DFT results

Calculations on La4PtCu3 [Pmm2] with r2SCAN (remark: metallic, and in good metals electrons carry most of the heat) yield a K/μ of 5.34, a longitudinal sound velocity v_L of 3.05 km s⁻¹, a transverse acoustic velocity of 1.18 km s⁻¹, an average sound velocity of 1.34 km s⁻¹, a Debye temperature of 136 K and a κ_L,min of 0.35 W m-1 K-1.
Calculations on Sn2TiTlCl8 [P-1, No. 2] with HSE06 yield a theoretical band-gap energy of 2.63 eV.
Calculations on Ru2DySiC [Cmcm, No. 63] with r2SCAN yield a C11 of 252 GPa, a C12 of 156 GPa, a C13 of 142 GPa, a C22 of 367 GPa, a C23 of 131 GPa and a C33 of 325 GPa.
Calculations on Sn2Au5Ba [Immm, No. 71] with r2SCAN yield a ΔH_f of -0.40 eV per atom.